At the PBEsol on r2SCAN geometries level, the model's 5 Al atoms bonded to four O and one N in the amorphous Al2O3 in a stack of a-Al₂O₃ between two TaN(001) contacts (remark: atoms' shifts narrowly missed their lab check; one small model of the interface; the stack has a lower, rebuilt form; the shift's zero is unsure by a few tenths of an eV; the frozen core made Al's shifts 12% off in test molecules) shows an average initial-state Al 2p chemical shift referenced to the mean peak position in amorphous Al₂O₃ between 3 and 5.5 Å from the metal of 0.05 eV, a minimum initial-state ΔEB(Al 2p) relative to the mean EB at 3–5.5 Å from the metal in amorphous Al₂O₃ of -0.28 eV and a maximum initial-state Al 2p binding energy minus the mean value in the amorphous Al₂O₃ layer 3–5.5 Å from the metal of 0.42 eV.